HSE06 hybrid DFT run on tetragonal AuV (P4/nmm, #129), at p = 16 GPa finished: electronic density of states near the Fermi level (within about 0.2 eV) = 0.410 states/eV per atom, spin polarisation in the vicinity of the Fermi level = 24.22 %, maximum local spin moment = 0.876 μ_B
r2SCAN meta-GGA run on monoclinic BiLaRb2TeS3 (Pm, #6) (remark: doubtful) finished: m_h* (harmonic average over directions) = 1.224 m_e
HSE06 hybrid DFT run on trigonal MoTiNb4 (P-3m1, #164) finished: mean atomic volume = 17.1 Å³ per atom
GGA-PBEsol run on trigonal IrBaGeO6 (P312, #149) (remark: not the ground state) finished: net magnetization = 0.19 μB/atom
PBEsol+D3(BJ) run on CSe2 (Cmce), at 6 GPa (remark: without LO-TO splitting) finished: maximum zone-center phonon frequency (no LO-TO splitting) = 1208 cm⁻¹
HSE06 hybrid DFT run on InVSe2 (P-6m2), +2.25% shear strain between [0001] and [1-100] finished: theoretical E_g = 0.00 eV
AM05 run on rhombohedral Al3GaPAs3 (R3m, #160) finished: theoretical smallest valence-to-conduction band gap at the same k-point = 1.294 eV
HSE06 hybrid DFT run on hexagonal AgLiF2 (P63/mmc, #194) finished: mean atomic volume = 11.3 Å³ per atom
rVV10 run on Nb3SeTe8 (C2/m) finished: bulk modulus B_0 = 37 GPa
HSE06 hybrid DFT run on trigonal AlIn5N3P3 (P3m1, #156) (remark: without LO-TO splitting) finished: maximum zone-center phonon frequency (no LO-TO splitting) = 706 cm⁻¹
r2SCAN+rVV10 run on LuYTa2O8 (P2) finished: E_form = -3.60 eV/atom
GGA-PBEsol run on tetragonal NbTi2Si2 (P4/mbm, #127), -3% uniaxial deformation along [110] (remark: without LO-TO splitting) finished: maximum zone-center phonon frequency (no LO-TO splitting) = 500 cm⁻¹